Calculated properties

We ran r²SCAN+rVV10 on a Co atom (in C6H5CoO; bonded to 6 C, and to Ti of the surface) of the adsorbed product of the step CoCp(CO)2 → Co(C5H5)(CO)* + CO* on bare TiN(100) (coverage 0.86 per nm²) (remark: the product may have lower forms) and found that its smallest bond length d(Co–C) is 1.65 Å, its largest bonded Co–C distance is 2.12 Å, its d(Co–Ti_surf) is 2.37 Å and its height relative to the topmost heavy atom of the surface before adsorption is 2.6 Å.
When one CO2 molecule in TiSi2O6 with an amorphous structure (most stable site in a single supercell, center 2.62 Å from the nearest unperturbed host atom, shortest guest–host distance d(O–Ti) = 2.28 Å) is calculated with PBE0-D3(BJ) on r²SCAN+rVV10 geometries (remark: not checked against measurements; a learned potential made the glass; bonds of the glass change; for the intact gas, which may also react with the glass; counted from a lower form of the glass), the binding energy of the dissolved species in the host (free gas as zero, negative if bound) is -0.18 eV.
When cobalt monoaluminide (CoAl) (space group Pm-3m) (uniaxial strain ⊥ (100), zero transverse strain) is calculated with r²SCAN (remark: run without spin, though a magnetic state lies lower at the highest stress; past the first instability in r2SCAN), the volume strain ε_V in tension at ε = 66% is 66.0 % and the volume strain ε_V in tension at ε = 69% is 69.0 %.
When Sn-site Re in cassiterite (tin(IV) oxide) (charge +2, spin 1/2, about D2h symmetry, nucleus: O with 1 Re at 1.90 Å and 2 Sn at 2.21 Å, 1.9 Å from the atom with the most spin, mean of 2 alike) is calculated with HSE06, the ¹⁷O A_iso is 1.79 MHz, the ¹⁷O dipolar hyperfine coupling T (A∥ = a_iso + 2T) is 2.03 MHz, the e²qQ/h for ¹⁷O is 3.01 MHz, the η_EFG is 0.52, the site spin magnetisation (Voronoi-cell integration) is -0.013 electrons and the N_p↑ − N_p↓ in the atom's PAW sphere is -0.018 electrons.
When a C atom (in C9H17N2O3Zr; bonded to 3 H and N; one of 4 alike) of the adsorbed product of the step O-Zr(C5H5)(NMe2)2* + O3 → O-Zr(NMe2)2(C5H5O3)* (earlier: ZrCp(NMe2)3 binds at O-H and loses NMe2 as HNMe2) on α-cristobalite SiO2(101) with 4.9 single silanols per nm² (coverage 0.61 per nm²) is calculated with r²SCAN ΔSCF on r²SCAN+rVV10 geometries (remark: not checked against measurements; the product may have lower forms), the shift in C 1s binding energy from that of C bonded to 3 H and N in tris(dimethylamido)cyclopentadienylzirconium vapour is 0.02 eV, the initial-state part of the C 1s shift (relative to C bonded to 3 H and N in gaseous ZrCp(NMe2)3) is 0.64 eV and the C 1s CLS, final-state part, vs. C bonded to 3 H and N in ZrCp(NMe2)3(g) is -0.62 eV.
We ran rev-vdW-DF2 on the reaction Al(CH3O)(CH3)* → Al(CH3)* + CH3O* on Al-terminated D023-ZrAl3(110) (remark: this method puts whole depositions too far uphill) and found that its reaction energy E_rxn, non-interacting separate adsorbates is 0.16 eV.
We ran RPBE-D3//r²SCAN+rVV10 on EtSH adsorbed on fluorinated hexagonal La2O3(0001), with 15.0 F per nm² (non-dissociative adsorption, θ = 0.83 nm⁻²) (remark: not checked against measurements; one of several forms of this termination; the surface is metastable, as it has a lower form) and found that its electronic adsorption energy ΔE_ads, exothermic negative is -0.62 eV.
When the removal of one surface atom as Pd(g) on Pd(100) slab, initially bare, with Cl surface coverage of 3.3 atoms per square nanometre (cell area 1.21 nm²) is calculated with rev-vdW-DF2//r²SCAN+rVV10 (remark: not checked against measurements; an upper bound; its electronic state is in doubt; r2SCAN+rVV10's magnetism here may be an artefact), the E_removal (easiest site found, any ligands from the surface) is 4.53 eV.
We ran HSE06 on r²SCAN geometries on an O atom (bonded to 2 Ga and 1 Zn; 2.75 Å from the defect) at interstitial H (charge +1; as a hydroxyl; nearest metals Zn at 2.3 Å, Ga at 2.6 Å, Ga at 2.6 Å, Zn at 2.6 Å and Zn at 2.7 Å) in amorphous Ga-Zn mixed oxide with a molar Ga-to-Zn ratio of 1:1 (remark: such values missed their lab check; a learned potential made the glass) and found that its nuclear quadrupole coupling constant C_Q of ¹⁷O is 3.99 MHz.
We ran ωB97M-V/SMD//B3LYP-D4 on the second intermediate in the aqueous cleavage of the Sn-O bond of Sn(OH)3-OSi(OH)3 (a cluster model of a silicate of Sn) by HF2⁻ (3 further explicit waters, etchant at 1 mol/L, a path on which the metal first binds the new group; at this point: with the bond whole and a new group other than water on the metal) and found that its Wiberg index of the scissile Sn–O bond to the leaving group is 0.28 and its partial charge on the leaving oxygen from intrinsic atomic orbital analysis is -0.88 e.
We ran r²SCAN ΔSCF on r²SCAN+rVV10 geometries on a C atom (in a molecule with no bond to the surface; bonded to O and 2 C; one of 6 alike) of intact adsorbed Ir(acac)3 on surface-hydroxylated (0001) α-Al2O3 (areal density of bridging OH = 15.3 nm⁻²) (adsorbate coverage of 0.73 per nm²) (remark: its lab check passed, but had no case like this) and found that its C 1s binding energy (referenced to the vacuum level of the adsorbate-free surface, calibrated to one measured line) is 291.06 eV.
We ran RPBE on rescaled rev-vdW-DF2 geometries on Sc in place of one Co atom 0.9 Å below the Co/Si-terminated CoSi(100) surface (Sc relaxes off the site) (remark: the same calculation in rev-vdW-DF2 missed its lab check on pure metals; the clean slab may be magnetic) and found that its substitution energy ΔE_sub (Sc source: solid Sc, Co sink: bulk ferromagnetic Co) is -0.17 eV.